silica (I-42d) was studied in r²SCAN, where its ΔE relative to C2221 equals -2.80 meV/atom.